According to HSE06@PBE, the (010) surface of SnGeO4 (Cmmm) (6.6 Å film) has an ionization potential of 9.1 eV.

At the SevenNet-0 (machine-learned potential) level, TiZrHf₂O₈ (No. 35) shows a formation energy of -3.4 eV per atom.

According to GGA-PBE, the P_S defect in a sheet of Ta₄SeS (1-in-4 replacement) has a substitution energy of 0.2 eV.

According to GGA-PBE, the (110) ZnPtSc₂ surface (No. 225) (4.6 Å thick film) has a work function of 3.6 eV.

According to vdW-DF-cx, Be₂Si₂AsP₃ (No. 6) has a volume of 17 Å³ per atom.

According to GGA-PBE, the neutral Si_Li defect (11-fold site) in Li₂Si (No. 166) (cell size N_atoms = 24) has a density of states within about 0.4 eV of the Fermi level of 0.258 states/eV per atom.

At the rev-vdW-DF2 level, the P_S defect (next to 3 Sn) in PtSn₂S₄Se₂ (No. 164) (1-in-16 replacement) shows a substitution energy of 1.7 eV.

At the GGA-PBE level, Ga₂BP₃ (No. 6) shows a lattice constant a of 6.406 Å, a lattice constant b of 3.641 Å, a lattice constant c of 8.995 Å, a density of 3.850 g/cm³, a mean distance to the nearest neighbour of 2.158 Å and a β of the conventional cell of 91.13 °.

According to GGA-PBEsol, Sn₂TlAgP₄ (No. 5) has a volume of 25 Å³ per atom.

According to AM05, the (100) rutile tungsten dioxide surface (10.0 Å thick film) has a work function of 5.8 eV. As measured, WO2 (P21/c) has a work function of 4.95 eV.

At the LDA level, the (111) surface of yttrium hexaboride (YB₆) (No. 221) (7.0 Å thick film) shows a work function of 5.1 eV. As measured, YB6 (Pm-3m) has a work function of 2.22 eV (extrapolated to 0 K; increases linearly with temperature, thermionic emission).

According to rSCAN, NaSi₂N₃ (No. 36) (remark: doubtful: it includes the strain energy of another functional's geometry) has a formation energy of -1.2 eV per atom.

According to GGA-PBE, the (010) surface of MnP-type CrP (Pnma) (9.1 Å film) (remark: doubtful) has a work function of 4.5 eV.

According to PBE0@PBE, a two-dimensional crystal of Janus SnSSe (2-layer slab) has a calculated smallest direct gap of 2.567 eV.

At the LDA level, N substituting for O (site 4 of 4) in BaSrTi2O6 (Cm) (16.7% N) shows a calculated widest gap near the Fermi level of 0.891 eV and a calculated gap between filled and empty levels of 0.000 eV. Experiment gives Ba0.5Sr0.5TiO3 (alloy, Pm-3m) an optical gap of 3.96 eV (film).

At the GGA-PBE level, the (001) MnKS₂ surface (No. 15) (9.7 Å thick film) (remark: doubtful) shows a surface energy of 0.5 J/m².